Simulation summary

| compound | symmetry | case | functional | remark | result |
|---|---|---|---|---|---|
| Cr2 Cu1 Ni1 O8(110) | C2/m | O termination above Cr and 3 O, from the bulk band edges | r²SCAN+U | - | ionization potential 8.26 eV |
| Co3 Hf2 Si4(110) | Pbcn | Hf termination above Si | r2SCAN meta-GGA | - | work function 4.50 eV |
| perovskite YGaO3 | Pnma | (001) surface, ending in O over 2 O and Y | r2SCAN meta-GGA | - | γ_surf 1.56 J m-2 |
| SiGe | - | P migration by the interstitial mechanism, ordered zinc-blende, charge +1 | RPA+ on HSE06's orbitals | - | migration energy for three-dimensional diffusion 0.46 eV |
| S1 Se3 Sn2(10-1) | P-1 | Se (out of Sn2Se3) termination above S, Sn2Se2 (out of Sn2Se3) and Sn2Se3, from the bulk band edges | HSE06 hybrid DFT | - | ionization potential 6.93 eV |
| hexagonal ZnIn2S4 | P-3m1 | (0001) surface, ending in S over In | r²SCAN+rVV10 | - | E_cleav 16.6 meV Å⁻²; direction-averaged surface stress (tensile positive) 0.2 N/m |
| sinoite (Si2N2O) | - | vacancy–vacancy defect pair (V(Si)–V(O)) | HSE06 hybrid DFT | v_O–v_Si(-3) may not be converged; v_Si(-3) may not be converged; v_Si can rearrange into a lower defect | pairing energy for (V(O)–V(Si)) (q = -3) formed from V(O) (q = 0) + V(Si) (q = -3) (energy released on pairing) 2.57 eV |
| Cs1 Na1 O3 Ti1 | Cmcm | vacancy on the Cs sublattice (V(Cs)) | r²SCAN with HSE06 band edges | further charges may be stable | ZPL energy for electron capture by the 0 charge state 4.30 eV; structural relaxation energy after a defect of charge 0 captures an electron 0.96 eV; mean phonon energy ħω for electron capture at q = 0 58 meV; Huang–Rhys factor (lower bound) for electron capture in the 0 charge state 16.5; classical barrier for nonradiative electron capture in the 0 charge state 2.89 eV; PL band maximum ħω_max for radiative capture of a CBM electron in charge state 0 3.34 eV |
| As1 Ge1 Se1 | Pnna | Cl substitutional on Se (Cl(Se)) | DD-RSH-CAM | - | emission FWHM at 300 K for hole capture in charge state 0 0.44 eV |
| Al2 Sn2 Sr3(101) | Immm | a half layer of Sr termination above Sn | r2SCAN meta-GGA | - | direction-averaged surface stress (tensile positive) 0.9 N/m |
| HgCdS2 | Pna21 | Hg on Cd's site | DD-RSH-CAM | further charges may be stable | (+2/0) charge transition level above the VBM 0.12 eV; (+2/0) charge transition level below the CBM 1.57 eV |
| As4 Cd1 In4 S1 | R3m | Y substitutional on Cd (Y(Cd)) | r²SCAN+rVV10 with HSE06 band edges | - | (+1/0) charge transition level above the VBM 0.47 eV; (+1/0) charge transition level below the CBM 0.00 eV |
| trirutile ZnTa2O6 | - | antisite Ta on the Zn sublattice (Ta(Zn)), in the growth limit that most favours this defect | r²SCAN with HSE06 band edges | - | formation energy at the VBM for charge state +3 -9.79 eV; formation energy at the VBM for charge state +2 -6.15 eV; formation energy at the VBM for charge state +1 -1.92 eV; formation energy at the VBM for charge state 0 2.23 eV; formation energy at the VBM for charge state -1 6.03 eV |
| Ba2Ir0.267Sn0.733O4 | I4/mmm | random alloy | r2SCAN meta-GGA | - | enthalpy of formation -2.48 eV atom⁻¹ |
| Bi6 Ca1 O20 V4 | P-1 | self-localized electron | r2SCAN meta-GGA | - | trapping energy 0.64 eV; energy level below the conduction band minimum 1.53 eV; structural distortion energy ΔE_dist 0.89 eV; activation energy for hopping 0.28 eV |
| wurtzite InAs | P63mc | antisite In on the As sublattice (In(As)), in the growth limit that most favours this defect | r²SCAN+rVV10 with HSE06 band edges | - | defect formation enthalpy with the Fermi energy at midgap 1.78 eV |